{"formula": "Al4BaO7", "sg": "Pmn2_1, #31", "xc": "r²SCAN", "formation energy [eV per atom]": -3.3}
{"formula": "B2CoPt2", "sg": "R-3m, #166", "xc": "r²SCAN", "formation energy [eV per atom]": -0.1}